Computed values

## CNZr₄ in Cmmm, no. 65
DFT-PBEsol results
density of states within about 0.4 eV of the Fermi energy: 0.611 states/eV per atom

## KCaCoH6 in F-43m
DFT-HSE06 results
calculated band gap: 4.37 eV

## smithsonite (CO₃Zn) in R-3c, no. 167, -3% biaxial strain in the (11-20) plane, other dimensions held
PBEsol+U results
calculated E_g^dir: 5.183 eV

## InKMo₂O₈ in P-3m1, no. 164
TASK results
calculated E_g^dir: 5.245 eV